| compound | space group | method | theoretical E$_g$ [eV] |
|---|---|---|---|
| PN$_5$S$_3$F$_2$ | #160 | DD-RSH-CAM | 5.42 |
| ordered Cd$_{0.5}$Zn$_{0.5}$Te | #115 | DFT (r2SCAN) | 1.35 |